Crystal  Space group  Case  Theory  Remark  Result  lab value
Na3Sr3AsSb2  P-62m  at 6 GPa  PET-OMat-S (machine-learned potential)  -  lowest zone-center optical phonon frequency (negative if imaginary) 95.81 cm⁻¹  -
orthorhombic ordered Sn₀.₅Si₀.₅O₂  Cmmm  at 15 GPa  GW (G₀W₀@HSE06)  -  computed band gap 5.93 eV  -
scheelite LuNbO4  I41/a  +1% biaxial strain in the (001) plane  GGA-PBEsol  -  mean atomic volume 11.9 Å^3/atom  -
NbVB8  C2/m  at 6 GPa  GGA-PBEsol  without LO-TO splitting  highest optical phonon frequency at Γ 916 cm⁻¹  -
ScZrTi2Bi2  I4mm  -  GGA-PBEsol  -  DOS near E_F (about ±0.2 eV) 0.823 states/eV per atom; shear modulus (VRH average) 46.39 GPa; Hill Young's modulus E_H 120.8 GPa; elastic modulus C11 134.9 GPa; elastic modulus C12 80.72 GPa; elastic modulus C13 80.23 GPa  -
tetragonal Zr₄W  I4/m  -  GGA-PBEsol  -  DOS near E_F (about ±0.2 eV) 1.227 states/eV per atom; shear modulus (VRH average) 41.65 GPa; Hill Young's modulus E_H 110.5 GPa; elastic modulus C11 154.8 GPa; elastic modulus C12 79.73 GPa; elastic modulus C13 73.74 GPa  -
LiAgIn2Se2S2  C2  -  HSE  -  computed band gap 2.06 eV  -
monoclinic ordered Cs₀.₂K₀.₄Rb₀.₄F  C2/m  -  GGA-PBEsol  without LO-TO splitting  highest optical phonon frequency at Γ 243 cm⁻¹  -
SrCaCu2  Amm2  -  GGA-PBEsol  -  bulk elastic modulus 35 GPa  -
TaWV2S8  Pmm2  +2.4% biaxial strain in the (010) plane  TM  -  computed band gap 0.00 eV  -
tetragonal NaCl₂F  P4/mmm  -  GGA-PBEsol  -  mean atomic volume 20.0 Å^3/atom  -
tetragonal Au₂CdGeTe₄  I4̄2m  -  PET-MAD-S 1.6 (machine-learned potential)  -  ΔE_f -0.15 eV atom⁻¹  -
triclinic H₂InBr₅  P1  -  vdW-DF2  -  ΔE_f -0.64 eV atom⁻¹  -
VNIBr3  P-1  -  mBEEF  doubtful  electron band mass 5.38 m0  -
tetragonal Sc₃Pd₂Zn  P4/mmm  -  HSE  -  bulk elastic modulus 99 GPa  -
Pb3Mg2S5  R-3m  -  rMS-RPBEl  doubtful: it includes the strain energy of another functional's geometry  ΔE_f -0.76 eV atom⁻¹  -
rhombohedral ordered Hg₀.₈Zn₀.₂Se₀.₂Te₀.₈  R3m  -  r²SCAN  -  mean atomic volume 32.9 Å^3/atom  -
orthorhombic LaLuInF₇  Amm2  -  r2SCAN+rVV10  -  mean atomic volume 18.0 Å^3/atom  -
Ti2ZnGa  P4/mmm  -  HSE  without LO-TO splitting  highest optical phonon frequency at Γ 256 cm⁻¹  -
Ti2NbGeSi5  C2  -  r²SCAN  -  electron-phonon resistivity at 300 K 14.2 μΩ cm  -
tetragonal ordered ZrAl₀.₅In₀.₅  I4/mmm  on the lattice of Zr2ZnIn  r²SCAN  -  basal-plane ρλ 9.649 10⁻¹⁶ Ω m²; c-axis resistivity scaling figure of merit (ρ_0λ) 19.74 10⁻¹⁶ Ω m²  -
orthorhombic Ni₂Te  Cmcm  -  r2SCAN+rVV10  -  lowest zone-center optical phonon frequency (negative if imaginary) 80.22 cm⁻¹  -
cubic YAg₄Al  F4̄3m  -  optB88-vdW  -  mean atomic volume 19.7 Å^3/atom  -
cubic MgSnO₃  Pm3̄m  -  GGA-PBEsol  doubtful: two programs disagree under PBEsol  computed band gap 0.94 eV  MgSnO3 (phase not stated): optical gap 3.38 eV (film, direct allowed, spray-deposited from 1:1 Mg:Sn solution, annealed at 500 C, Tauc plot)
tetragonal HfNbRuZn  I4/mmm  +2.25% shear strain between [001] and [110]  WC  -  DOS near E_F (about ±0.2 eV) 0.804 states/eV per atom  -
monoclinic Nb₄TaTi₃Si₄  C2/m  -  OFR2  doubtful: it includes the strain energy of another functional's geometry  alloy formation enthalpy from the I4/mmm parent compounds NbTiSi and NbTaSi -6.973 meV atom⁻¹  -
orthorhombic LuO₃  Cmcm  -1% biaxial strain in the (001) plane  r2SCAN+rVV10  -  DOS near E_F (about ±0.2 eV) 1.040 states/eV per atom; total energy per atom referenced to zero strain 0.339 meV atom⁻¹; average in-plane stress (σ_xx + σ_yy)/2 (tensile > 0) -0.855 GPa  -
tetragonal Ta₂TiNi  P4mm  -  MACE-MPA-0 (machine-learned potential)  without LO-TO splitting  highest optical phonon frequency at Γ 219 cm⁻¹  -
Ga2Al5P4Bi3  R3m  -  HSE  doubtful: it includes the strain energy of another functional's geometry  ΔE_f -0.27 eV atom⁻¹  -
orthorhombic NiCuGa  Amm2  -  PET-OMat-S (machine-learned potential)  -  mean atomic volume 14.4 Å^3/atom  -
cubic Sr₂AuAs  Fm3̄m  on the lattice of Ba2AuAs  HSE  -  computed band gap 0.84 eV  -
TiNbIr6  P4/mmm  -  GGA-PBEsol  -  ΔE_f -0.68 eV atom⁻¹  -